DFT results

* Zn2CdHg3Te6 (Cm), (010) surface, 6.7 Å film: r²SCAN ionization potential 5.61 eV
* MoPb2(0001) surface (P6222), 7.6 Å thick: EAM (force field) surface energy 0.53 J/m²
* chromium(III) fluoride(10-10) surface (R-3c), 5.7 Å thick: PET-OMat-S (machine-learned potential) surface energy 1.11 J/m²
* HfScZr2Cu4Si8 (I4mm): GGA-PBEsol formation energy -0.56 eV per atom
* In2Ga3N2As3(100) surface (Imm2), 3.9 Å thick: rSCAN (remark: doubtful: it includes the strain energy of another functional's geometry) surface energy 0.52 J/m²
* yttrium monobromide (P-3m1), 2D sheet, layer count 2: LDA density of states within about 0.2 eV of the Fermi level 1.374 states/eV per atom
* Nb2S5(100) surface (C2), 15.6 Å thick: GGA-PBE ionization potential 6.33 eV
* Mg3ZnI8 (P-3m1): LDA bulk modulus 29 GPa
* spinel CdAl2O4 (Fd-3m): r2SCANh calculated widest gap near the Fermi level 4.090 eV, calculated gap between filled and empty levels 4.090 eV
* In2NP(11-20) surface (P3m1), 9.7 Å thick: PET-OMat-S (machine-learned potential) surface energy 0.38 J/m²
* TaNbC2 (P-6m2), (11-20) surface, 5.5 Å film: LDA work function 4.20 eV
* B19 MoIr (Pmma), (110) surface, 4.7 Å film: GGA-PBE calculated band gap 0.00 eV [expt.: bulk MoIr (Pmma): band gap = 0 eV (a metal, no gap)]